Calculated properties

formula, space group, case, functional, remark, result
amorphous HfOF2 model, -, "reaction Hf(C2H5)* + F* + C2H6(g) → Hf(C2H5)2* + HF(g) at a top Hf atom (originally bonded to 6 F), periodic surface cell, 1.39 nm² in area", ωB97M-V//r²SCAN+rVV10, not checked against measurements; a state may be metastable; one site of one small amorphous model, energy of reaction for ligand uptake 2.15 eV
Ni(CH3CH(CH2)NCHCHNCH(CH3)CH3)* → Ni* + CH3CH(CH2)NCHCHNCH(CH3)CH3* on the Al-terminated NiAl(100) surface, -, -, r²SCAN+rVV10//rev-vdW-DF2, this method puts whole depositions too far uphill, "surface reaction energy ΔE, each adsorbate in its own cell -0.11 eV"
"hydroxylated α-Al2O3(0001), with 15.3 bridging OH per nm²", -, "C atom (in a molecule with no bond to the surface; bonded to 2 H, C and Si) of intact adsorbed (3-aminopropyl)triethoxysilane, coverage 0.73 per nm²", r²SCAN ΔSCF on r²SCAN+rVV10 geometries, "its lab check passed, but had no case like this", "C 1s core-level binding energy (CLBE, from the surface's pre-adsorption vacuum level, aligned to one measured peak) 288.99 eV"
gallium phosphide, -, "defect pair of silicon incorporated on the gallium sublattice and oxygen incorporated on the phosphorus sublattice, charge -1, spin 1/2, about C1 symmetry, nucleus: P with 4 Ga at 2.35 to 2.57 Å, 5.22 Å from the atom with the most spin", r²SCAN on HSE06 geometries, this charge is never the stable one; the isotropic part lacks core polarization, isotropic ³¹P hyperfine coupling constant 303 MHz; ³¹P anisotropic hyperfine coupling constant b (A∥ = a + 2b) 9.79 MHz
reaction Cu(hfac)(cod)* → Cu(cyclo[CH2CH2CHCHCH2CHCHCH])(hfac)* + H* on Al-terminated θ-CuAl2(001) precovered with 15.9 Al per nm², -, "1.83 nm² cell, cod: 1,5-cyclooctadiene, hfac: hexafluoroacetylacetonate", harmonic transition-state theory on r²SCAN+rVV10//rev-vdW-DF2, "the same calculation in rev-vdW-DF2 missed its lab check on clean surfaces' barriers; may be too fast, as any rise to the separated fragments isn't counted", common logarithm of the reaction probability per molecule striking the surface from the gas at 300 °C 0.0
monoclinic zirconia, -, "carbon incorporated on the oxygen sublattice, O site with 3 Zr ligands, mean bond length 2.09 Å, net spin moment 0 μB when the charge is +4 and 1 μB when it is +3", HISS, "it has rearranged away from the named sites; such barriers missed their lab check, and real ones can be far lower", "Marcus-theory energy barrier to electron capture, initial charge +4 0.47 eV"
Rh(CH2CHCHCH) adsorbed on the Rh (100) facet, -, -, rev-vdW-DF2, this method missed its lab check, "formation energy relative to Rh(s), CH4(g) and H2(g) 3.48 eV"
Ga–P bond oxidation in Ga(OH)2(H2O)-PH2 (GaP cluster model) by aqueous H2O2, -, "reactants plus 4 explicit H2O, etchant conc. 1 M, multistep oxidative route", ωB97M-V/SMD//B3LYP-D4, "this method missed its lab check; probably too high, as this functional overestimates saddles with a long O-O bond; includes the metal's uptake of water; the metal may hold too few waters", "electronic energy of the third transition state relative to the separated reactants (P-O forms, Ga-P breaks, O-O breaks and H transfer) 54.9 kJ/mol"
gas-phase dissociative ionization e⁻ + MnCp(CO)2(CNMe) → MnCp(CO)2 + CNMe⁺ + 2 e⁻, -, CNMe: methyl isocyanide, PBE0-D3(BJ)//ωB97X-D3(BJ), the double hybrid and the other functionals disagree; a ground state's spin is unsure, thermochemical threshold at 0 K 13.17 eV
tungsten mononitride, Pm-3m, "Cl at a vacancy trap on the W sublattice, Cl in a W vacancy surrounded by 3 W and 7 N, N host atoms displaced from ideal sites, vacancy creation included, Cl supplied from Cl2 gas, removed W to pure W", RPBE on rescaled r²SCAN geometries, not checked against measurements, heat of solution without zero-point correction 3.42 eV; impurity solution energy after r2SCAN zero-point correction 3.47 eV
reaction Cu(hfac)(vtms)(g) + 1/2 H2(g) → Cu(s) + Hhfac(g) + vtms(g), -, "Hhfac: hexafluoroacetylacetone (enol), hfac: hexafluoroacetylacetonate, vtms: vinyltrimethylsilane, SiC5H12", r²SCAN+rVV10//rev-vdW-DF2, "this method missed its lab check, putting depositions too far uphill", "electronic reaction energy ΔEr 0.00 eV; free energy of reaction, ΔGr, at 200 °C and a partial pressure of 1 bar for each gas -0.51 eV; free energy of reaction, ΔGr, at 300 °C and a partial pressure of 1 bar for each gas -0.62 eV; free energy of reaction, ΔGr, at 400 °C and a partial pressure of 1 bar for each gas -0.73 eV"
ferroelectric orthorhombic hafnium oxide, -, "defect pair of a missing oxygen atom and scandium incorporated on the hafnium sublattice, charge +2, spin 1/2, on the O site with 3 Hf at a mean 2.10 Å, about C1 symmetry, nucleus: O with 2 Hf at 2.15 to 2.24 Å and 1 Sc at 2.26 Å, with the most spin", HSE06, the electron may be partly the host's own, net p-electron spin within the atom's projector augmented-wave sphere 0.653 electrons
AlP (F-43m) at 6.25% Ge occupancy of the P site (1.5×10²¹ Ge atoms per cm³), -, "neutral dopants in a periodic supercell, undoped r2SCAN lattice parameters, without SOC", TASK on r²SCAN geometries, not checked against measurements; its carriers are neither clearly free nor bound; the valence band edge is ill-defined, "theoretical ⟨E⟩ − E_VBM of the Ge p gap level 0.12 eV; theoretical Ge p gap-state band bottom, measured from the valence-band maximum -0.15 eV; theoretical germanium p gap-level top above the VBM 0.45 eV; degree of filling of the germanium p level in the forbidden gap 87 %; Ge site projection of the Ge p impurity level in the gap 36 %"
TaC, Fm-3m, "Ir on C's site, rich limits set by the pure elements or spontaneous vacancies, ignoring other compounds", RPBE on r²SCAN geometries, not checked against measurements, "Ir impurity formation energy in the Ta-rich limit, referenced to bulk Ir 4.41 eV; Ir impurity formation energy in the C-rich limit, referenced to bulk Ir 4.82 eV"
bare bixbyite Y2O3(111), -, "O atom (in CH3O; bonded to C, and to 2 Y of the surface) of reacted MeOH (split into CH3O (on Y) and H (on O)), coverage 0.52 per nm²", HSE06 ΔSCF on r²SCAN+rVV10 geometries, "its lab check passed, but had no case like this; other products may be lower", "O 1s core-level binding energy (CLBE, from the surface's pre-adsorption vacuum level, aligned to one measured peak) 535.56 eV; EB(O 1s) − EB(substrate O 1s) 1.81 eV"
IrSi, Pnma, "dissolved Ti, rich limits set by the pure elements or spontaneous vacancies, ignoring other compounds", optB86b-vdW on r²SCAN geometries, the same calculation in r2SCAN missed its lab check; this route is in doubt, "Ir-rich equilibrium activation enthalpy of diffusion via V_Ir, with its most stable site as the zero of energy 5.20 eV; Q (V_Ir mechanism, equilibrium, Si-rich, from the most stable site) 3.10 eV"
Si dangling bond (backed by three Si) with added S near the interface of SiO2 on Si0.75Ge0.25(001) strained to Si, -, "d_int = 0.8 Å (in Si0.75Ge0.25, from interface #2)", HSE06, one site in one model; the passivant also bonds to other atoms; the defect moves or rebonds away from this site; this method missed its lab check, "Fermi contact coupling of 29Si at the atom carrying the most spin, charge state 0 -305.9 MHz"
wurtzite Zn0.67Mg0.33O with La on 4.17% of the cation sites and compensating vacancies on 2.08% of the cation sites, -, "stress-free, one quasi-random Zn29Mg16La2O48 cell, single domain", r²SCAN, not checked against measurements, elastic stiffness C11 176 GPa; elastic stiffness C12 101 GPa; elastic stiffness C13 91 GPa; elastic stiffness C33 167 GPa; elastic stiffness C44 40 GPa
"Ge(100)-(2×1), with one OH and one H on each dimer, and every OH on the same side of the row", -, "C atom (in C5H2F6O2; bonded to 3 F and C; one of 2 alike) of reacted hexafluoroacetylacetone (enol) (turned into C5H3F6O3 (with OH from the slab, on Ge)), coverage 0.78 per nm²", r²SCAN ΔSCF on r²SCAN+rVV10 geometries, "its lab check passed, but had no case like this; other products may be lower", "C 1s core-level binding energy (CLBE, from the surface's pre-adsorption vacuum level, aligned to one measured peak) 296.69 eV"
amorphous phase of In-Ga-Zn-O with 3:1:2 cation stoichiometry, -, "O atom (neighbours Zn at 2.05 Å (which has 4 O), In at 2.08 Å (5 O), In at 2.13 Å (5 O), Zn at 2.21 Å (4 O); 2.48 Å from the defect) at an O vacancy (charge +2; the missing O was bonded to 2 In and 1 Zn; nearest metals Zn at 2.2 Å, In at 2.3 Å, In at 2.4 Å, Zn at 2.7 Å and In at 3.0 Å), broadening of 1 eV, energy axis shifted so the ZnO peak matches experiment", LAK with a full core hole on r²SCAN geometries, such values missed their lab check; a learned potential made the glass; includes a lasting rearrangement of the glass, "photon energy at which the O K-edge absorption cross section first reaches 0.25 Mb 531.40 eV; E_centroid (O K-edge XAS, 528–548 eV) 538.20 eV; position of the 1st of 3 absorption peaks at the O K edge 533.8 eV; energy of the 2nd of 3 maxima in the oxygen K-edge X-ray absorption spectrum 536.6 eV; E_peak (O K-edge absorption, peak 3 of 3) 540.1 eV"
Ga2O3 with an amorphous structure, -, "O atom (bonded to 3 Ga; 3.44 Å from the defect) at interstitial H (charge -1; as H on metal; nearest metals Ga at 1.5 Å, Ga at 2.6 Å, Ga at 2.6 Å, Ga at 2.7 Å and Ga at 3.4 Å)", HSE06 on r²SCAN geometries, such values missed their lab check; a learned potential made the glass; usually not the lowest form at this charge, ¹⁷O C_Q 5.42 MHz
reconstructed bare β-Si3N4(0001), -, "one impact of a neutral 75 eV Ar atom, incidence angle 0° from the normal, aimed 0.1 Å from the highest Si, line passing an Si (0.6 Å below the top) at 0.10 Å and an N (at the top) at 1.66 Å, 0 K, depths below the host's topmost atom, negative if above", r²SCAN molecular dynamics, "one trajectory, not a mean", kinetic energy of the impinging particle at a simulation time of 34.6 fs 0.63 eV; kinetic energy of the impinging particle at a simulation time of 61 fs 1.34 eV; kinetic energy of the impinging particle at a simulation time of 84.7 fs 1.56 eV; kinetic energy of the impinging particle at a simulation time of 108.2 fs 1.70 eV; kinetic energy of the impinging particle at a simulation time of 130.5 fs 1.74 eV
AlCp adsorbed on Al/Ru-terminated RuAl(110), -, -, rev-vdW-DF2, "an adsorbate's ring lies on the surface, and has nearly left its metal", "ΔZPE of adsorption -0.02 eV; net adsorbate charge (Bader partitioning of the electron density) 0.44 e; work-function difference between the surface with and without the adsorbate, one adsorbate per 1.01 nm² -0.71 eV; ω_max of the adsorbate (harmonic) 3086 1/cm"
amorphous In-Ga-Zn oxide (In:Ga:Zn = 1:2:1), -, "Ga atom (bonded to 4 O; 3.42 Å from the defect) at an O vacancy with two H 2.2 and 4.7 Å away (charge +2; as one H on metal and a hydroxyl; the missing O was bonded to 2 In, 1 Ga and 1 Zn; the metals nearest to the vacant site are Zn at 2.0 Å, Ga at 2.1 Å, In at 2.5 Å, In at 2.9 Å and Ga at 3.2 Å)", HSE06 on r²SCAN geometries, such values missed their lab check; a learned potential made the glass, ⁷¹Ga NMR quadrupolar coupling parameter C_Q 8.9 MHz